Formula & Space group & Case & Theory & Result \\
\hline
Ti$_4$Mo$_3$ & Cm & - & HSE06 & density of states within about 0.2 eV of the Fermi level 0.742 states/eV per atom \\
ZrTi$_4$Ir & C2/m & +2.25% biaxial strain in the (001) plane & LDA & density of states within about 0.2 eV of the Fermi level 1.190 states/eV per atom \\
MoAs2 & Cmc21 & +1% biaxial strain in the (001) plane & SCAN & density of states within about 0.2 eV of the Fermi level 0.172 states/eV per atom \\
BaMg$_2$Ge$_2$ & I4/mmm & - & HSE06 & density of states within about 0.2 eV of the Fermi level 0.172 states/eV per atom \\
Ta$_2$Re & I4/mmm & - & r²SCAN & density of states within about 0.2 eV of the Fermi level 0.333 states/eV per atom; mean Fermi velocity 7.641 10⁵ m/s; shear modulus (Hill average) 136.2 GPa; Young's modulus (Hill average) 348.2 GPa; elastic constant C11 470.9 GPa; elastic constant C12 159.9 GPa \\
Ta$_4$InSnC$_2$ & P$\bar{6}$m2 & - & GGA-PBEsol & density of states within about 0.2 eV of the Fermi level 0.430 states/eV per atom; shear modulus (Hill average) 95.22 GPa; Young's modulus (Hill average) 244.1 GPa; elastic constant C11 300.7 GPa; elastic constant C12 109.3 GPa; elastic constant C13 142.6 GPa \\
Zr$_4$PtIn$_3$ & P4/mmm & - & r2SCAN+SOC & density of states within about 0.2 eV of the Fermi level 0.658 states/eV per atom \\
Hf$_5$Pd & Cmmm & - & r²SCAN & density of states within about 0.2 eV of the Fermi level 1.091 states/eV per atom \\